First-principles data

SmPtGe (Cmcm, No. 63) by GGA-PBEsol => magnetization M 0.00 Bohr magnetons per atom
CrPt3S8 (C2/m, No. 12) by HSE12s => magnetization M 0.22 Bohr magnetons per atom